Calculated properties

| Formula | Method | Remark | Result |
|---|---|---|---|
| cubic copper(100)/tetragonal tin dioxide (100) interface | r2SCAN+rVV10 | this method failed a lab check: work of separation | work of separation 1.41 J m-2 |
| tetragonal tantalum tetratelluride (110)/cubic Co2MnSi(110) interface | r2SCAN+rVV10 | - | work of separation 1.71 J m-2; minimum distance across the interface d_min 2.50 angstrom; work function of TaTe4 minus that of Co2MnSi -0.868 eV |
| rhombohedral magnesium titanate (0001)/trigonal GST(0001) interface | r2SCAN+rVV10 | - | work of separation 0.412 J m-2; minimum distance across the interface d_min 2.91 angstrom; interface dipole barrier -0.765 eV |
| cubic sodium bromide (100)/orthorhombic potassium aurate (010) interface | r2SCAN+rVV10 | - | work of separation 0.172 J m-2; minimum distance across the interface d_min 3.41 angstrom; interface dipole barrier 0.309 eV |
| cubic platinum(111)/cubic MgAg(100) interface | r2SCAN+rVV10 | - | work of separation 3.60 J m-2; minimum distance across the interface d_min 2.55 angstrom; work function of Pt minus that of MgAg 2.37 eV |
| P63/mmc Os(10-10) on Fm-3m TiN(100) | r2SCAN+rVV10 | - | work of separation 3.13 J m-2; minimum distance across the interface d_min 2.14 angstrom; work function of Os minus that of TiN 2.33 eV |
| R-3m Sb2Te3(0001) on C2/c Ta2O5(100) | r2SCAN+rVV10 | - | work of separation 0.293 J m-2; minimum distance across the interface d_min 3.11 angstrom; interface dipole barrier -0.0415 eV |
| cubic lithium(100)/orthorhombic dinickel silicide (001) interface | r2SCAN+rVV10 | - | work of separation 2.60 J m-2; minimum distance across the interface d_min 2.36 angstrom; work function of Li minus that of Ni2Si -1.71 eV |
| cubic Mg3NF3(100)/cubic gallium arsenide (110) interface | r2SCAN+rVV10 | - | work of separation 0.386 J m-2; minimum distance across the interface d_min 1.99 angstrom; interface dipole barrier -0.970 eV |
| Pmmn Cu3Ge(001) on Fm-3m Au(100), fit 3 | r2SCAN+rVV10 | - | work of separation 2.23 J m-2; minimum distance across the interface d_min 2.47 angstrom; work function of Cu3Ge minus that of Au -0.496 eV |
| orthorhombic Pd2B(110)/tetragonal scandium vanadate (100) interface | r2SCAN+rVV10 | this method failed a lab check: work of separation | work of separation 0.771 J m-2 |
| tetragonal Hf3Te2(001)/monoclinic praseodymium niobate (110) interface | r2SCAN+rVV10 | this method failed a lab check: work of separation | work of separation 0.396 J m-2 |
| cubic aluminum(100)/cubic lithium(100) interface | r2SCAN+rVV10 | - | work of separation 1.77 J m-2; minimum distance across the interface d_min 2.76 angstrom; work function of Al minus that of Li 1.31 eV |
| BL Cu2WS4 | r2SCAN+rVV10 | this method failed a lab check: work of separation | work of separation 0.286 J m-2 |
| Pmmn CuTe(001) on I4/mcm Zr2Ni(101) | r2SCAN+rVV10 | - | work of separation 2.61 J m-2; minimum distance across the interface d_min 2.55 angstrom; work function of CuTe minus that of Zr2Ni 1.25 eV |
| orthorhombic dinickel germanide (001)/orthorhombic Sr2GeSe4(010) interface | r2SCAN+rVV10 | this method failed a lab check: work of separation | work of separation 1.21 J m-2 |